First-principles data

[PET-MAD-S 1.6 (machine-learned potential)] SnGe5N8 [Pm]: shear modulus (Hill average) = 68.31 GPa, Young's modulus (Hill average) = 179.0 GPa, Poisson's ratio (Hill average) = 0.310, Vickers hardness (empirical estimate) = 10.31 GPa, longitudinal speed of sound in a polycrystal = 6.772 km/s, transverse speed of sound in a polycrystal = 3.552 km/s
[DFT-r2SCAN] rhombohedral ScTiO3 [No. 160]: density of states within about 0.2 eV of the Fermi level = 0.472 states/eV per atom